Within RPBE ΔSCF on r²SCAN+rVV10 geometries, a Se atom (bonded to 2 H, and to 2 Mo of the surface) of intact adsorbed H2Se on clean Mo(110) surface (coverage 0.89 per nm²) (remark: its lab check passed, but had no case like this; its calibration, in a metal, may not carry over; at best metastable, as a reacted form is lower) is found to have a Se 3d5/2 core-level binding energy relative to E_F (calibrated against one experimental peak) of 56.00 eV.